{"compound": "Pt₂Cu₇", "space_group": "P3̄1m", "method": "r²SCAN+rVV10", "mean density of states in a window of roughly ±0.2 eV centred on E_F [states/eV per atom]": 0.393}
{"compound": "CdZn₄Se₂Te₃", "space_group": "C2/m", "system": "at 1.5 GPa", "method": "LAK", "mean density of states in a window of roughly ±0.2 eV centred on E_F [states/eV per atom]": 0.198}
{"compound": "Ti₄MoSi₃", "space_group": "Cmmm", "system": "at 6 GPa", "method": "rMS-RPBEl", "mean density of states in a window of roughly ±0.2 eV centred on E_F [states/eV per atom]": 0.815}
{"compound": "MoMnNi₆", "space_group": "P6̄m2", "method": "GGA-PBEsol", "mean density of states in a window of roughly ±0.2 eV centred on E_F [states/eV per atom]": 0.919, "spin polarisation of the electronic states near the Fermi level [%]": 14.97, "maximum atom-resolved spin moment [Bohr magnetons]": 3.274}
{"compound": "Al₃S₄", "space_group": "C2/m", "method": "r²SCAN", "mean density of states in a window of roughly ±0.2 eV centred on E_F [states/eV per atom]": 0.181}
{"compound": "PdCu₄Ag", "space_group": "F4̄3m", "method": "GGA-PBEsol", "mean density of states in a window of roughly ±0.2 eV centred on E_F [states/eV per atom]": 0.410}
{"compound": "HfAg₃", "space_group": "Pm3̄m", "system": "on the lattice of VAg3", "method": "rev-vdW-DF2", "mean density of states in a window of roughly ±0.2 eV centred on E_F [states/eV per atom]": 1.179, "Fermi-surface average of v_F [10⁵ m/s]": 3.201}
{"compound": "Sc₃FeGa₃Ge₂", "space_group": "P6̄2m", "system": "-2% biaxial strain in the (10-10) plane", "method": "r²SCAN", "mean density of states in a window of roughly ±0.2 eV centred on E_F [states/eV per atom]": 0.234, "energy relative to the unstrained structure [meV per atom]": 9.983, "average in-plane normal stress (+ tensile, − compressive) [GPa]": -4.766}
{"compound": "ZrTa₂Fe₃", "space_group": "P4/mmm", "system": "+1.2% biaxial strain in the (001) plane", "method": "SCAN", "mean density of states in a window of roughly ±0.2 eV centred on E_F [states/eV per atom]": 0.595, "spin polarisation of the electronic states near the Fermi level [%]": 53.78, "maximum atom-resolved spin moment [Bohr magnetons]": 1.331}
{"compound": "Nb₃MoAs₆", "space_group": "Cm", "method": "r²SCAN+rVV10", "mean density of states in a window of roughly ±0.2 eV centred on E_F [states/eV per atom]": 0.362}
{"compound": "GeSi₈C", "space_group": "R3m", "system": "-1.5% uniaxial strain along [11-20]", "method": "r²SCAN", "mean density of states in a window of roughly ±0.2 eV centred on E_F [states/eV per atom]": 0.045, "energy relative to the unstrained structure [meV per atom]": 2.063, "tension-positive uniaxial stress [GPa]": -2.408}
{"compound": "MgAu5Hg2", "space_group": "I4/mmm", "method": "vdW-DF3-opt2", "mean density of states in a window of roughly ±0.2 eV centred on E_F [states/eV per atom]": 0.314}
{"compound": "NaSnTe₂", "space_group": "I4/mcm", "method": "r²SCAN", "mean density of states in a window of roughly ±0.2 eV centred on E_F [states/eV per atom]": 0.251}
{"compound": "half-Heusler ErNiSb", "method": "N12", "mean density of states in a window of roughly ±0.2 eV centred on E_F [states/eV per atom]": 2.751, "Fermi-surface average of v_F [10⁵ m/s]": 0.631, "spin polarisation of the electronic states near the Fermi level [%]": -89.78, "maximum atom-resolved spin moment [Bohr magnetons]": 2.510}
{"compound": "IrCo₃Ru", "space_group": "R3m", "method": "r²SCAN", "mean density of states in a window of roughly ±0.2 eV centred on E_F [states/eV per atom]": 1.024, "spin polarisation of the electronic states near the Fermi level [%]": -36.31, "maximum atom-resolved spin moment [Bohr magnetons]": 2.071}
{"compound": "AuPd2CuSn2", "space_group": "P3m1", "method": "rMS-RPBEl", "mean density of states in a window of roughly ±0.2 eV centred on E_F [states/eV per atom]": 0.302}